First-principles data

PBEsol on r²SCAN geometries run on orthorhombic Hf₀.₅Zr₀.₅O₂ capacitor with TiN(111) electrodes and an excess of 5.6 oxygen atoms per nm², F on O's site (3.8 Å into the orthorhombic Hf0.5Zr0.5O2 from the electrode's outer plane that the polarization points towards; nearest its centre are F at 0.0 Å, Hf at 2.1 Å and Zr at 2.2 Å) in a stack (remark: atoms' shifts narrowly missed their lab check; one small model of the interface; the oxide has a head-to-head domain wall) finished: initial-state Hf 4f binding energy shift due to the defect, for a single atom 2.1 Å from the defect centre = 0.28 eV, initial-state Zr 3d binding energy shift due to the defect, for a single atom 2.2 Å from the defect centre = 0.10 eV, initial-state Hf 4f binding energy shift due to the defect, for a single atom 2.2 Å from the defect centre = 0.18 eV, initial-state O 1s binding energy shift due to the defect, for a single atom 2.3 Å from the defect centre = 0.06 eV, initial-state contribution to the defect-induced O 1s binding-energy shift ΔE_B, averaged over 2 atoms 2.6 Å from the defect center (algebraically lower of 2 distinct shifts at that distance) = 0.07 eV, defect-induced O 1s XPS binding energy shift in the initial-state approximation for the one atom of the higher-valued of 2 types located 2.6 Å from the center of the defect = 0.15 eV
PBEsol on HSE06 geometries run on HfO₂/SiO₂ gate stack on Si(110), interstitial H (charge -1; 0.6 Å into the amorphous SiO2 from the SiO2/HfO2 interface nearest the channel's lower face; nearest its centre are H at 0.0 Å, Hf at 2.0 Å and O at 2.2 Å) in a stack (remark: atoms' shifts narrowly missed their lab check; one small model of the interface) finished: initial-state Hf 4f binding energy shift due to the defect, for a single atom 3.6 Å from the defect centre = -0.08 eV, initial-state Si 2p binding energy shift due to the defect, for a single atom 3.6 Å from the defect centre = -0.42 eV, initial-state O 1s binding energy shift due to the defect, for a single atom 3.7 Å from the defect centre = -0.34 eV